A neutral V_Mo center (site 5 of 5) in tetragonal intermetallic NbWMo14 (space group P4/mmm, #123) (32-atom cell) was studied in r²SCAN, where its density of states within about 0.4 eV of the Fermi energy equals 0.553 states/eV per atom.
trigonal intermetallic Y3Sc3RuBi2 (space group P31m, #157) was studied in SOGGA11, where its density of states within about 0.4 eV of the Fermi energy equals 0.945 states/eV per atom.